Calculated properties

Calculations on the Ir(EtCp)(COD)/O2 thermal ALD process for Ir on Ir(211) (doses: 10 Pa for 2 s then 100 Pa for 10 s, with 5 s purges, cod: 1,5-cyclooctadiene) with a mean-field microkinetic model on RPBE//rev-vdW-DF2 (worse than guessing on published processes) (remark: this model missed its lab check; every site acts as a step edge in the model; the precursor already loosens a ligand as it lands; the model has no sink for the precursor's carbon, so any that stays limits growth; crowding rests on a rough rule; etching; that may be false, as this functional puts deposition too far uphill; etching may be this functional's error) yield a net Ir deposition per ALD cycle at 300 °C of -4600 atoms/nm² and a net Ir deposition per ALD cycle at 400 °C of -23000 atoms/nm².